2-atom Cu cluster on bare C54-TiSi2(001), lowest energy found, reactions with the surface allowed; RPBE (remark: the same calculation in r2SCAN+rVV10 missed its lab check; it reacts with the surface, and a lower structure may well be missing; the thin slab distorts; the surface is metastable, as it has a lower form); per-atom energy with the bulk metal as zero 0.17 eV; per-atom atomisation energy of the adsorbed cluster into gas-phase atoms, leaving the clean slab 2.87 eV
an isolated pair of neutral Be and Sn atoms, lowest electronic state found, relative to the separate atoms; scalar-relativistic PBE0 (remark: not checked against measurements); pair potential V(r) at r = 1.5 Å 6.220 eV; pair potential V(r) at r = 1.6 Å 3.751 eV; pair potential V(r) at r = 1.8 Å 0.725 eV; pair potential V(r) at r = 2 Å -0.684 eV; pair potential V(r) at r = 2.2 Å -1.208 eV
ZnSe, interstitial Ta atom (Ta_i); r2SCAN meta-GGA (remark: the spin is unsure; a lower state may be missing); number of unpaired electrons per defect of charge +3 2; number of unpaired electrons per defect of charge +2 3; number of unpaired electrons per defect of charge +1 2; Ta local moment for q = +3 (PAW sphere) 1.21 μ_B; Ta local moment for q = +2 (PAW sphere) 1.69 μ_B; Ta local moment for q = +1 (PAW sphere) 1.17 μ_B
monoclinic (P21/c) Hf0.5Zr0.5O2 with Ge on 6.25% of the cation sites, clamped to the polar phase's (001) plane at 0% biaxial strain, in its own lowest orientation, one quasi-random Hf15Zr15Ge2O64 cell; HSE06 on r²SCAN+rVV10 geometries (remark: not checked against measurements); computed E_gap (counting any defect levels) 5.10 eV
substitutional Al on the Ru site in amorphous Ru50Zr50, mean of the per-site values; PBEsol on r²SCAN geometries (remark: not checked against measurements; a learned potential made the glass); ΔE_sub, reference: bulk Al, bulk Ru -0.48 eV
loss of neutral OH from RuF(OH)⁻ to form RuF⁻ in the gas phase; ωB97M-V//ωB97X-D3(BJ) (remark: not checked against measurements); ΔE_diss(0 K) 4.58 eV
CaTiO3 crystallized in a perovskite lattice, (110) film at +2% biaxial strain, space group Pna21, pseudocubic axes a ≤ b; GGA-PBEsol (remark: the same calculation in r2SCAN+rVV10 missed its lab check; the cell is polar, so this may be a frozen ferroelectric's response; r2SCAN+rVV10 missed a lab check of how strain shifts anatase's soft mode); soft phonon frequency for polarization along a 98 cm^-1; soft-mode frequency along the b axis 98 cm^-1; soft phonon frequency for polarization along c 95 cm^-1; soft-mode fraction of the ionic dielectric constant along a 0.47; fraction of the b-axis ionic permittivity due to the soft mode 0.47; soft-mode fraction of the ionic dielectric constant along c 0.11
isolated neutral Cu–W atom pair, lowest state found, E(AB) − E(A) − E(B); scalar-relativistic r²SCAN (remark: not checked against measurements; lacks spin-orbit coupling, which matters here); pair potential V(r) at r = 1 Å 146.4 eV; pair potential V(r) at r = 1.1 Å 89.37 eV; pair potential V(r) at r = 1.2 Å 54.73 eV; pair potential V(r) at r = 1.3 Å 33.55 eV; pair potential V(r) at r = 1.4 Å 20.46 eV; pair potential V(r) at r = 1.5 Å 12.24 eV
the reaction BH2OH* → BH2* + OH* on Mo(110); RPBE//rev-vdW-DF2 (remark: not checked against measurements); ΔE_rxn (species adsorbed separately) -0.16 eV
OH-terminated amorphous HfO2 (6.7 OH nm⁻²), reaction [C5H7O2]* + Hf(NEtMe)4 → NEtMe* + [C5H7O2]Hf(NEtMe)3* (Hf(NEtMe)4 = tetrakis(ethylmethylamido)hafnium) at a full inhibitor layer of acetylacetone (enol) (bound by Hacac + OH* → C5H7O2* + H2O; 3.3 per nm²), surface cell area 1.19 nm²; ωB97M-V//r²SCAN+rVV10 (remark: not checked against measurements; a higher saddle may lie on the way; an unconfirmed saddle; one patch of a glass that a learned potential made); ETS − E(separated reactants) 1.41 eV
Rh (Fm-3m, no. 225), freestanding 0.38 nm (100) film, 2-layer slab; RPBE on rescaled r²SCAN geometries (remark: functionals differ widely on its moments); g(EF), electronic density of states per atom at the Fermi level 2.01 states/(eV atom)
polar orthorhombic (Pca21) ZrO2 with Sc on 12.5% of the cation sites and Nb on 12.5% of the cation sites, stress-free, one quasi-random Zr24Sc4Nb4O64 cell; r²SCAN+rVV10; effective coordination number of Sc 6.6; average bond distance of Sc to its bonded neighbors 2.155 angstrom; effective coordination number of Zr 6.7; average bond distance of Zr to its bonded neighbors 2.141 angstrom; effective coordination number of Nb 6.4; average bond distance of Nb to its bonded neighbors 2.039 angstrom
gas-phase dissociative ionization e⁻ + AlCl(OMe) → AlCl + OCH3⁺ (rearranged) + 2 e⁻; PBE0-D3(BJ)//ωB97X-D3(BJ) (remark: not checked against measurements); thermochemical onset at 0 K 10.11 eV
gas-phase dissociation ZnMeI⁻ → ZnI⁻ + CH3; ωB97M-V//ωB97X-D3(BJ) (remark: not checked against measurements); ΔE_diss(0 K) 1.13 eV
low-density a-InGaZnO4 (ρ = 4.75 g/cm³), O atom (bonded to 2 In and 2 Zn; 3.79 Å from the defect) at an O vacancy (charge 0; the missing O was bonded to 2 In, 1 Ga and 1 Zn; nearest metals Zn at 1.8 Å, Ga at 1.9 Å, In at 2.6 Å, In at 2.6 Å and Ga at 3.3 Å); r2SCAN meta-GGA (remark: such values missed their lab check; a learned potential made the glass); C_Q(¹⁷O) 2.60 MHz; EFG asymmetry parameter η 0.39
stepwise complex formation reaction [CoCl(H2O)5]²⁺ + Cl⁻ ⇌ [CoCl2(H2O)4]⁺ + H2O in aqueous medium; PBE0-D3(BJ)/SMD//B3LYP-D4 with 12 explicit outer waters (remark: the same calculation in ωB97M-V/SMD missed its lab check; the method's mean absolute error on like measurements is 2.2 log units); base-10 logarithm of the binding constant K at 25 °C -0.4
adsorbate-free Cu2O(111), ordered monolayer of the thiol C12H26S (R-SH → RS* + H*, R = dodecyl, H* on a surface anion), 4.84 × 10¹⁴ molecules/cm², 3 per cell; BEEF-vdW on rev-vdW-DF2 geometries (remark: this kind of calculation missed its lab check; such changes were mostly too negative; a non-stoichiometric surface may be more stable; the molecules pull a cation off the surface, and may etch it); surface-dipole contribution to the work function change on coating (vacuum-level step, no band bending) -1.35 eV
Ag on Pd's site in free-standing monolayer PdSe2 (pentagonal); HSE06 hybrid DFT (remark: a hybrid suits the metal reservoir poorly; not checked against measurements); formation energy when neutral (from fcc Ag and fcc Pd) 1.60 eV
bixbyite In2O3, Rh-for-In substitution (RhIn), 8a site, CN = 6 (O), d_avg = 2.18 Å; r²SCAN with HSE06 band edges (remark: such peaks were too low in GaN); free-to-bound emission peak (radiative hole capture, initial q = 0) 1.15 eV
anatase cell of 8 TiO2 units with 1 of its titanium atoms replaced by silicon, Cm-symmetry film with +2% equibiaxial strain in the (101) plane; DFT-LDA (remark: not checked against measurements); strain energy with respect to the stress-free structure 25.7 meV per formula unit; mean in-plane stress (positive for tension) 6.2 GPa
cubic AlP, In-for-Al substitution (InAl), neutral charge state, defect density 1×10²⁰ cm⁻³; HSE06 (partly with r²SCAN force constants) + T-matrix and Boltzmann transport (remark: the same calculation in r2SCAN missed its lab check); mean defect-induced phonon scattering rate at 1 THz 0.51 ns⁻¹; mean defect-induced phonon scattering rate at 1.5 THz 4.9 ns⁻¹; mean defect-induced phonon scattering rate at 2 THz 58 ns⁻¹; mean defect-induced phonon scattering rate at 3 THz 110 ns⁻¹; mean defect-induced phonon scattering rate at 4 THz 67 ns⁻¹; mean defect-induced phonon scattering rate at 6 THz 62 ns⁻¹
porous organosilicate glass (SiCOH) with a CH3:Si ratio of 2:3 (Si27C18O45H54 model), reaction Si-O + HF → Si-F + H-O of one molecule with one Si-O bond, one bond chosen as representative, 1.63 Å long, coordination 3 O + 1 C at the attacked Si and 2 Si at the leaving O, angle at that O 133°; rev-vdW-DF2 on r²SCAN+rVV10 geometries (remark: not checked against measurements; the glass is a bond-switching model); ΔE(free molecule + empty glass → pre-reaction complex) -0.41 eV
clean Cu(111), HfCl4 adsorbed on a full inhibitor layer of 1-hexyne (bound by BuCCH → C6H9* + ½ H2; 6.1 per nm²), 1.48 nm² periodic slab, gas held at 10 Pa; transition-state theory on rev-vdW-DF2//r²SCAN+rVV10 (remark: not checked against measurements; with estimated vibrations); base-10 logarithm of the equilibrium fractional coverage of the intact adsorbate at 250 °C, without reactions -10.7
adsorbed CH2NH on Ir(111); rev-vdW-DF2; shortest interfacial C–Ir bond, adsorbate C to surface Ir 2.10 angstrom; shortest interfacial N–Ir bond, adsorbate N to surface Ir 2.09 angstrom; carbon–hydrogen bond length in the adsorbate 1.10 angstrom; carbon–nitrogen bond length in the adsorbate 1.46 angstrom; nitrogen–hydrogen bond length in the adsorbate 1.03 angstrom